Computed values

crystal; symmetry; theory; reciprocal screening length [Å⁻¹]
CuMgBeAlS4; Pc, #7; a fit to the RPA's screening (on r2SCAN's bands); 1.27
InSb3O6(PO4)2; R-3m, #166; a fit to the RPA's screening (on r2SCAN's bands); 1.38
MgAl4As4Te; Pca21; a fit to the RPA's screening (on r2SCAN's bands); 1.15
Na2ScSbSe4; R-3m, #166; a fit to the RPA's screening (on r2SCAN's bands); 1.17
Li3Ag14IBr18; Cm, #8; a fit to the RPA's screening (on r2SCAN's bands); 1.19
Zn5In4Ga4S17; I-4, #82; a fit to the RPA's screening (on r2SCAN's bands); 1.25
Tl3VO4; P63; a fit to the RPA's screening (on r2SCAN's bands); 1.23
sodium lanthanum titanate (NaLaTi2O6); R32, #155; a fit to the RPA's screening (on r2SCAN's bands); 1.42